When interstitial C near the interface of SiO2 on the polar faces of 4H-SiC (2.2 Å into the amorphous SiO2 from interface 2, the C face, (000-1), of 4H-SiC against SiO2, bonded to 2 O + 1 Si at charge +2, bonded to 1 O + 2 Si at charge -2) is calculated with HSE06 hybrid DFT (remark: one site in one model; includes a wider rearrangement of the stack; this method missed its lab check), the Et − Ev (0/-1), a-SiO2 is 5.31 eV and the trap level (0/-1) below EC of a-SiO2 is 2.16 eV.